Calculated properties

## nickel monosilicide (NiSi) (Pmmn), (010) slab, film 8.1 angstroms in thickness
r2SCAN meta-GGA results
E_vac − E_F: 4.9 eV
lab value: NiSi (Pnma): work function = 4.82 eV

## zirconia (ZrO2) (Pca21), neutral V(Zr), supercell of 24 atoms
SCAN results
total spin magnetic moment of the cell: 4 μB
largest local magnetic moment (spin contribution): 0.780 μB

## YAuGe (11-20) surface (P63mc), film 8.9 angstroms in thickness
DFT (PBE) results
E_vac − E_F: 3.8 eV

## Ag2CuSn (010) surface (P21/m), film 9.1 angstroms in thickness
DFT (PBE) results
E_vac − E_F: 4.4 eV

## Bi8TeSe3 (P3m1), Sn(Bi) (site 6 of 8), 1/32 substitution
PBE+D3(BJ) results
unit-cell edge length a: 4.197 Å
c lattice constant: 24.26 Å
average distance from the dopant site to its 6 nearest neighbors: 3.201 Å
relative variation of the volume per atom: -0.564 %

## Cd3ZnSe3S (Pm)
DFT (PBE) results
volume per atom: 27 Å³ per atom

## zinc oxide (ZnO), (100) slab, with a thickness of about 11 Å
rev-vdW-DF2 results
E_vac − E_VBM: 5.9 eV

## In3P2Sb (I-4m2)
r2SCAN meta-GGA results
volume per atom: 29 Å³ per atom

## CdHgI4 (P-4m2)
PBE+D3(BJ) results
unit-cell edge length a: 4.416 Å
c lattice constant: 12.43 Å

## Si7C (P-43m), Ge(Si) (next to 1 C), 1/28 substitution
DFT-LDA results
electronic density of states near the Fermi level (within about 0.4 eV): 0.079 states/eV per atom

## BiSbSe2Te (P2/m), atomically thin sheet, 2 monolayers
PBE+D3(BJ) results
cleaving energy: 0.4 J m⁻²

## boron nitride (BN), Si(B) in a sheet, 25% Si doping
revPBE+D3(BJ) results
remark: doubtful
E_vac − E_VBM: 4.5 eV

## HfZrSe4 (P-3m1)
PBE+D3(BJ) results
unit-cell edge length a: 3.734 Å
c lattice constant: 12.10 Å

## scheelite-type lutetium orthovanadate (001) surface, film 5.5 angstroms in thickness
vdW-DF2 results
remark: doubtful: it includes the strain energy of another functional's geometry
surface energy γ: 0.7 J m⁻²

## rocksalt silver chloride (001) surface, film 11.1 angstroms in thickness
r2SCAN meta-GGA results
calculated minimum direct band gap: 2.733 eV
lab value: bulk AgCl (Fm-3m): smallest direct gap = 5.15 eV (single crystal, direct transition at zone centre)

## SnSSe (C2/m), atomically thin sheet, 1 ML
PBE+D3(BJ) results
remark: doubtful
conduction-band effective mass: 0.34 mₑ

## Sn3C2Ge (I-4m2)
r2SCAN meta-GGA results
electronic density of states near the Fermi level (within about 0.4 eV): 0.282 states/eV per atom

## Li3BN2 (I41/amd), neutral Li vacancy (8-fold site), 24-atom cell
r2SCAN meta-GGA results
remark: doubtful: the moment doesn't fit the electron count, so bands are partly filled on this k-mesh
total spin magnetic moment of the cell: 0.502 μB
largest local magnetic moment (spin contribution): 0.108 μB

## SnPtS4 (P2/m), sheet, 3 layers
DFT-LDA results
E_vac − E_VBM: 6.1 eV

## antimony selenide (Sb2Se3), atomically thin sheet
HSEsol results
E_vac − E_CBM: 4.6 eV

## Fe2CoAg (Pmmm)
DFT (PBEsol) results
electronic density of states near the Fermi level (within about 0.2 eV): 0.775 states/eV per atom
mean Fermi speed: 2.987 10⁵ m/s
near-E_F spin polarization: -58.94 %
largest local magnetic moment (spin contribution): 2.693 μB

## silica (SiO2) (Fddd)
DFT (PBEsol) results
calculated widest DOS gap near the Fermi level E_F: 5.637 eV
calculated energy gap between occupied and unoccupied states: 5.637 eV
lab value: SiO2 (phase not stated): band gap = 9.0 eV (indirect)

## yttrium niobate (YNbO4) (P2/c), (001) slab, film 5.3 angstroms in thickness
DFT-LDA results
E_vac − E_CBM: 3.4 eV

## Ge3Si7 (Cm), neutral V(Si) (site 2 of 7), 30-atom cell, Si-rich growth conditions
DFT (PBE) results
remark: doubtful: it includes the strain energy of another functional's geometry
formation enthalpy: 2.0 eV